| formula | system | method | remark | result |
|---|---|---|---|---|
| CCN adsorbed on Si-terminated PtSi(011) (axes b < a < c) | - | rev-vdW-DF2 | - | shortest bond from adsorbate C to surface Si 1.77 Å; shortest bond from adsorbate N to surface Si 1.74 Å; C-C bond length within the adsorbate 1.29 Å; C-N bond length within the adsorbate 1.26 Å |
| chain-C6 adsorbed on Si-terminated C54-TiSi2(111) | chain-C6: a chain of bare carbon atoms | rev-vdW-DF2 | the surface itself rearranges | shortest bond from adsorbate C to surface Si 1.88 Å; shortest bond from adsorbate C to surface Ti 2.16 Å; longest C-C bond length within the adsorbate 1.46 Å |
| Ni/Si-terminated NiSi(111) with adsorbed CH3N(CH3)CH2CH2NCH2 | - | rev-vdW-DF2 | - | shortest bond from adsorbate C to surface Si 1.94 Å; shortest bond from adsorbate N to surface Si 1.76 Å; longest C-N bond length within the adsorbate 1.51 Å; C-C bond length within the adsorbate 1.54 Å |
| CH2CO adsorbed on Si-terminated CoSi2(111) | - | rev-vdW-DF2 | - | shortest bond from adsorbate C to surface Si 2.01 Å; shortest bond from adsorbate C to surface Co 1.88 Å; shortest bond from adsorbate O to surface Si 1.80 Å; C-H bond length within the adsorbate 1.10 Å; C-C bond length within the adsorbate 1.45 Å; C-O bond length within the adsorbate 1.32 Å |